DFT results

Compound, System, Functional, Remark, Result
the reaction CH3CH2I* → CH3CHI* + H* on Mo(110) precovered with 10.7 F per nm², 1.12 nm² cell, r²SCAN+rVV10//rev-vdW-DF2, "the same calculation in rev-vdW-DF2 missed its lab check on clean surfaces' barriers; the layer has a lower arrangement that the search missed; the layer rearranges into a higher form than its reference, and a lower one may exist; any barrier to entering the layer is left out", transition-state energy relative to the gas-phase reactant 0.10 eV
Ru(0001) + 7.9 I/nm² (adsorbed on the bare surface), "removal of one surface atom as RuI(g), in-plane supercell area: 0.76 nm2", r²SCAN+rVV10, not checked against measurements; an upper bound, "E_rem, lowest value among the sites found, any ligands sourced from the surface 6.09 eV"